Simulation summary

Crystal & Symmetry & Method & Calculated energy band gap [eV] \\
\hline
Br1 Ge2 & P-3m1 & r2SCAN+D4 & 0.54 \\